DFT results

Task: estimate the PBEsol result for a neutral scandium vacancy in ScYO3 in C2/m, No. 12 (30-atom cell).
Answer: mean outward shift of the defect site's first shell of neighbours 0.311 Å and largest shift of a host atom 0.989 Å